DFT results

1. Mo at the symmetric [1-100] tilt grain boundary with (11-23) boundary plane in hcp Ru, 0.83 nm² per solute atom: DFT (PBEsol) (remark: the same calculation in r2SCAN missed its lab check) solute binding energy at the most stable site relative to a substitutional site in bulk Ru, negative if bound -0.38 eV